{"formula": "Mo2S3Se", "sg": "P3m1", "case": "+3.6% shear strain between [11-20] and [0001]", "xc": "PBE+D3(BJ)", "mean nearest-neighbour distance [Å]": 2.419, "smallest first-neighbour distance of molybdenum [Å]": 2.395, "maximum first-shell bond length around molybdenum [Å]": 2.518}
{"formula": "MnAu intermetallic", "sg": "Pm3̄m", "case": "+1% uniaxial strain along [001], other dimensions held", "xc": "LDA", "mean nearest-neighbour distance [Å]": 2.698, "smallest first-neighbour distance of gold [Å]": 2.698, "maximum first-shell bond length around gold [Å]": 2.698}
{"formula": "strontium silver silicide (SrAg₂Si₂)", "sg": "I4/mmm", "case": "+2% biaxial strain in the (001) plane, other dimensions held", "xc": "PBEsol", "mean nearest-neighbour distance [Å]": 2.663, "smallest first-neighbour distance of strontium [Å]": 3.345, "maximum first-shell bond length around strontium [Å]": 3.409}
{"formula": "Ga2PSb", "sg": "R3m", "case": "on the lattice of Ga2AsSb", "xc": "PBEsol", "mean nearest-neighbour distance [Å]": 2.490, "mean bond length between the P site and its 4 nearest neighbours [Å]": 2.482}
{"formula": "LaLuO₂S", "sg": "P3m1", "case": "+1.5% biaxial strain in the (0001) plane, other dimensions held", "xc": "PBE", "mean nearest-neighbour distance [Å]": 2.251, "maximum first-shell bond length around oxygen [Å]": 2.384}
{"formula": "Ga₂S₂Te", "sg": "I4₁md", "case": "+3.6% biaxial strain in the (001) plane, other dimensions held", "xc": "PBEsol", "mean nearest-neighbour distance [Å]": 2.362, "smallest first-neighbour distance of gallium [Å]": 2.306, "maximum first-shell bond length around gallium [Å]": 2.586}
{"formula": "HfTiCN", "sg": "R3m", "case": "on the lattice of HfZrCN", "xc": "PBEsol", "mean nearest-neighbour distance [Å]": 2.244, "mean bond length between the Ti site and its 6 nearest neighbours [Å]": 2.289}
{"formula": "Mn₂P₂S₃Te₃", "case": "2D form, +1% biaxial strain in its plane", "xc": "PBEsol", "mean nearest-neighbour distance [Å]": 2.310, "geometric thickness (center to center of the outermost atoms) [Å]": 3.242, "smallest first-neighbour distance of manganese [Å]": 2.517, "maximum first-shell bond length around manganese [Å]": 2.808}
{"formula": "Au₄Ge₃Si₃", "sg": "P6̄m2", "case": "on the lattice of Pt4Ge3Si3", "xc": "PBE", "mean nearest-neighbour distance [Å]": 2.535, "mean bond length between the Au site and its 8 nearest neighbours [Å]": 2.603}
{"formula": "Pt₃Pb₂TeS", "sg": "R3m", "case": "+1.5% biaxial strain in the (0001) plane, other dimensions held", "xc": "PBE", "mean nearest-neighbour distance [Å]": 2.566, "smallest first-neighbour distance of tellurium [Å]": 2.602, "maximum first-shell bond length around tellurium [Å]": 2.602}
{"formula": "lead cadmium selenide (Pb₃CdSe₄)", "sg": "R3̄m", "case": "on the lattice of Pb3ZnSe4", "xc": "PBE", "mean nearest-neighbour distance [Å]": 2.981, "mean bond length between the Cd site and its 6 nearest neighbours [Å]": 2.875}
{"formula": "ruthenium phosphide (RuP₂)", "sg": "Pnnm", "case": "on the lattice of RuAs2", "xc": "r2SCAN", "mean nearest-neighbour distance [Å]": 2.415, "mean bond length between the P site and its 4 nearest neighbours [Å]": 2.458}
{"formula": "hexagonal La₂O₃", "case": "+2% uniaxial strain along [0001], other dimensions held", "xc": "PBE", "mean nearest-neighbour distance [Å]": 2.450, "smallest first-neighbour distance of oxygen [Å]": 2.371, "maximum first-shell bond length around oxygen [Å]": 2.762}
{"formula": "Si", "case": "2D form", "xc": "PBEsol", "mean nearest-neighbour distance [Å]": 2.245, "geometric thickness (center to center of the outermost atoms) [Å]": 0.000, "length of lattice vector a [Å]": 3.889, "mean bond length between the Si site and its 3 nearest neighbours [Å]": 2.245}
{"formula": "AsSbSeTe₂", "case": "2D form", "xc": "PBE", "mean nearest-neighbour distance [Å]": 2.845, "geometric thickness (center to center of the outermost atoms) [Å]": 7.312, "length of lattice vector a [Å]": 4.109, "unit-cell parameter b [Å]": 7.141, "mean bond length between the As site and its 6 nearest neighbours [Å]": 2.888}
{"formula": "iron oxide (Fe₇O₈)", "sg": "R3̄m", "case": "-3% uniaxial strain along [0001]", "xc": "PBEsol", "remark": "doubtful", "mean nearest-neighbour distance [Å]": 2.065, "smallest first-neighbour distance of iron [Å]": 2.041}
{"formula": "HfGeTi₂O₈", "sg": "Pmm2", "case": "on the lattice of HfZrTi2O8", "xc": "r2SCAN", "mean nearest-neighbour distance [Å]": 1.939, "mean bond length between the Ge site and its 4 nearest neighbours [Å]": 1.926}
{"formula": "B3Nb3N8", "sg": "P-6", "case": "on the lattice of B3V3N8", "xc": "PBEsol", "mean nearest-neighbour distance [Å]": 1.660, "mean bond length between the Nb site and its 4 nearest neighbours [Å]": 1.962}
{"formula": "dysprosium lanthanum ruthenium carbide (DyLaRu₆C₄)", "sg": "P6/mmm", "case": "+3.6% biaxial strain in the (11-20) plane, other dimensions held", "xc": "PBE", "mean nearest-neighbour distance [Å]": 2.330, "smallest first-neighbour distance of carbon [Å]": 2.178, "maximum first-shell bond length around carbon [Å]": 2.281}
{"formula": "Ta3Se4S2", "case": "sheet", "xc": "PBE", "mean nearest-neighbour distance [Å]": 2.533, "geometric thickness (center to center of the outermost atoms) [Å]": 3.351, "length of lattice vector a [Å]": 5.992, "unit-cell parameter b [Å]": 10.38, "mean bond length between the Ta site and its 6 nearest neighbours [Å]": 2.568}
{"formula": "Sn2SSe", "case": "sheet, on the lattice of Ge2SSe", "xc": "PBEsol", "mean nearest-neighbour distance [Å]": 2.652, "geometric thickness (center to center of the outermost atoms) [Å]": 3.308, "mean distance between the Sn site and its first-shell neighbors [Å]": 2.775}
{"formula": "potassium palladium carbide (K₂PdC₂)", "sg": "P3̄m1", "case": "on the lattice of Rb2PdC2", "xc": "PBEsol", "mean nearest-neighbour distance [Å]": 2.157, "mean bond length between the K site and its 12 nearest neighbours [Å]": 3.495}
{"formula": "zirconium tungsten ruthenium silicide (Zr₃WRu₂Si₃)", "sg": "Amm2", "case": "+1.5% biaxial strain in the (100) plane, other dimensions held", "xc": "PBEsol", "mean nearest-neighbour distance [Å]": 2.590, "smallest first-neighbour distance of ruthenium [Å]": 2.436, "maximum first-shell bond length around ruthenium [Å]": 3.053}
{"formula": "NaLaScNbO₆", "sg": "C2/m", "case": "+3% uniaxial strain along [100], other dimensions held", "xc": "r2SCAN", "mean nearest-neighbour distance [Å]": 2.103, "smallest first-neighbour distance of scandium [Å]": 2.082, "maximum first-shell bond length around scandium [Å]": 2.165}